Within r2SCAN+rVV10, Rb2Se4Te (C2/m, #12) is found to have an E_f of -0.75 eV atom⁻¹.
the praseodymium rhenium osmium boride PrReOsB2 (F222, #22) was studied in r2SCAN meta-GGA, where its E_f equals -0.34 eV atom⁻¹.
CRu2SiTh (Cmcm, #63) was studied in r2SCAN meta-GGA, where its E_f equals -0.68 eV atom⁻¹.
Within r2SCAN meta-GGA, ScPd2Ge (Fm-3m) is found to have an E_f of -0.79 eV atom⁻¹.